Calculated properties

Task: estimate the PBEsol result for In2GaAl2Sb5 (I-4m2).
Answer: Voigt–Reuss–Hill shear modulus 25.40 GPa, polycrystalline Young's modulus (Hill) 64.89 GPa, elastic tensor component C11 87.92 GPa, elastic tensor component C12 21.38 GPa and elastic tensor component C13 37.09 GPa

Q: What does r²SCAN+D3(BJ) give for BiSF (P6₃mc)?
A: The Voigt–Reuss–Hill shear modulus is 18.66 GPa, the polycrystalline Young's modulus (Hill) is 50.62 GPa, the energy relative to the Pnma phase is 64.24 meV per atom, the ν_H is 0.356 and the isotropic aggregate V_P is 3.515 km/s.

Task: estimate the MACE-MPA-0 (machine-learned potential) result for HfAu4Cd (C2/m) (on the lattice of HfAu4Zn).
Answer: Voigt–Reuss–Hill shear modulus 43.29 GPa, polycrystalline Young's modulus (Hill) 120.0 GPa, ν_H 0.386, isotropic aggregate V_P 3.747 km/s, S-wave velocity of the polycrystalline material 1.613 km/s and Debye temperature derived from elastic moduli 207.3 K

Q: What does MACE-MPA-0 (machine-learned potential) give for HfMn3Li8 (P3m1) (remark: not the ground state)?
A: The Voigt–Reuss–Hill shear modulus is 12.42 GPa, the polycrystalline Young's modulus (Hill) is 33.83 GPa, the elastic tensor component C11 is 61.90 GPa, the elastic tensor component C12 is 34.19 GPa, the elastic tensor component C13 is 26.83 GPa and the elastic tensor component C33 is 67.04 GPa.

Q: What does SevenNet-0 (machine-learned potential) give for strontium niobium oxide (Sr₂Nb₂O₇) (C2/m)?
A: The Voigt–Reuss–Hill shear modulus is 21.60 GPa, the polycrystalline Young's modulus (Hill) is 58.95 GPa, the ν_H is 0.364, the isotropic aggregate V_P is 5.120 km/s, the S-wave velocity of the polycrystalline material is 2.365 km/s and the Debye temperature derived from elastic moduli is 300.0 K.

Q: What does PBEsol give for Sr₂CaPBi (P4/mmm)?
A: The Voigt–Reuss–Hill shear modulus is 24.73 GPa, the polycrystalline Young's modulus (Hill) is 60.12 GPa, the elastic tensor component C11 is 91.27 GPa, the elastic tensor component C12 is 4.98 GPa, the elastic tensor component C13 is 7.34 GPa and the elastic tensor component C33 is 95.17 GPa.

Q: What does r2SCAN give for ruthenium nickel tin silicide (Ru₂NiSnSi₂) (P4/mmm) (on the lattice of Ru2NiGeSi2) (remark: doubtful: a control may not isolate what it is meant to, or may not be quite as described)?
A: The Voigt–Reuss–Hill shear modulus is 93.27 GPa, the polycrystalline Young's modulus (Hill) is 254.2 GPa, the elastic tensor component C11 is 440.8 GPa, the elastic tensor component C12 is 206.6 GPa, the elastic tensor component C13 is 257.7 GPa and the elastic tensor component C33 is 458.8 GPa.

Q: What does SevenNet-l3i5 (machine-learned potential) give for Ga₇AlP₄Bi₄ (R3m)?
A: The Voigt–Reuss–Hill shear modulus is 20.27 GPa, the polycrystalline Young's modulus (Hill) is 53.69 GPa, the elastic tensor component C11 is 74.17 GPa, the elastic tensor component C12 is 35.82 GPa, the elastic tensor component C13 is 36.96 GPa and the elastic tensor component C33 is 93.55 GPa.

Q: What does r2SCAN give for Cs2BaCd2Se4 (C2/m)?
A: The Voigt–Reuss–Hill shear modulus is 11.77 GPa, the polycrystalline Young's modulus (Hill) is 29.56 GPa, the ν_H is 0.256, the isotropic aggregate V_P is 2.718 km/s and the S-wave velocity of the polycrystalline material is 1.558 km/s.

Task: estimate the MACE-MPA-0 (machine-learned potential) result for the Rh-Co compound RhCo₂ (Fd3̄m).
Answer: Voigt–Reuss–Hill shear modulus 92.60 GPa, polycrystalline Young's modulus (Hill) 245.0 GPa, elastic tensor component C11 332.2 GPa, elastic tensor component C12 180.1 GPa, elastic tensor component C44 105.6 GPa and ν_H 0.323

Task: estimate the MACE-MPA-0 (machine-learned potential) result for calcium copper iron phosphide (CaCuFeP₂) (I4̄m2) (remark: not the ground state).
Answer: Voigt–Reuss–Hill shear modulus 56.68 GPa, polycrystalline Young's modulus (Hill) 136.3 GPa, elastic tensor component C11 189.8 GPa, elastic tensor component C12 35.69 GPa, elastic tensor component C13 47.78 GPa and elastic tensor component C33 86.18 GPa

Task: estimate the vdW-DF2 result for gold aluminum selenide (AuAlSe₂) (R3̄m).
Answer: Voigt–Reuss–Hill shear modulus 17.72 GPa, polycrystalline Young's modulus (Hill) 47.59 GPa and ν_H 0.343

Q: What does PBEsol give for In2Al4As5P (P3m1) (on the lattice of Ga2Al4As5P)?
A: The Voigt–Reuss–Hill shear modulus is 32.25 GPa, the polycrystalline Young's modulus (Hill) is 86.63 GPa, the elastic tensor component C11 is 138.6 GPa, the elastic tensor component C12 is 74.61 GPa and the elastic tensor component C13 is 59.10 GPa.

Task: estimate the r2SCAN result for Ag₂CdGeS₃Se (Cm).
Answer: Voigt–Reuss–Hill shear modulus 15.82 GPa, polycrystalline Young's modulus (Hill) 43.47 GPa, ν_H 0.374, isotropic aggregate V_P 3.951 km/s and S-wave velocity of the polycrystalline material 1.774 km/s

Task: estimate the SevenNet-l3i5+D3(BJ) (machine-learned potential) result for TiSHBr (R3m).
Answer: Voigt–Reuss–Hill shear modulus 27.90 GPa, polycrystalline Young's modulus (Hill) 71.54 GPa, elastic tensor component C11 192.3 GPa, elastic tensor component C12 90.21 GPa, elastic tensor component C13 7.29 GPa and elastic tensor component C33 47.51 GPa

Q: What does SevenNet-0 (machine-learned potential) give for CaV2O4 (Fd-3m) (remark: doubtful: the cell is unstable against strain in DFT)?
A: The Voigt–Reuss–Hill shear modulus is 17.30 GPa, the polycrystalline Young's modulus (Hill) is 49.73 GPa, the elastic tensor component C11 is 135.0 GPa, the elastic tensor component C12 is 131.6 GPa, the elastic tensor component C44 is 49.73 GPa and the ν_H is 0.438.